Simulation summary

| formula | space group | case | method | remark | result |
|---|---|---|---|---|---|
| Al₂HfSi | No. 63 | - | AM05 | - | density of states N(E) averaged over approximately EF ± 0.2 eV 0.276 states/eV per atom |
| As₂Ga₄PSb | No. 115 | - | GFN1-xTB (tight binding) | - | C44 34.67 GPa; Poisson's ratio (Voigt–Reuss–Hill average) 0.300; empirically estimated Vickers hardness 4.166 GPa; vL (polycrystal) 4.455 km s⁻¹; transverse acoustic velocity vT in polycrystalline form 2.382 km s⁻¹; ΘD (elastic) 271.5 K |
| Al₄AsP₂Sb | No. 160 | - | r2SCAN | - | enthalpy of formation -0.5 eV atom⁻¹ |
| F₆RhZn | No. 148 | - | r²SCAN+SOC | - | maximum atom-resolved spin moment 0.691 Bohr magnetons; maximum absolute m_orb over all atomic sites 0.017 Bohr magnetons |
| BiNd₂O₂ | No. 139 | - | r2SCAN | - | net spin moment 1.3 Bohr magnetons per atom |
| C₂LaPt | No. 38 | - | r2SCAN | - | volume per atom 16 Å³/atom |
| BaCu3O4 | Cmmm | +3% biaxial strain in the (010) plane | r2SCAN | - | frequency of the lowest Γ-point optical mode (negative values denote imaginary frequencies) 95.13 cm^-1 |
| ordered AlP₀.₄As₀.₆ | No. 44 | - | vdW-DF-C09 | doubtful | electron band mass 0.33 m_0 |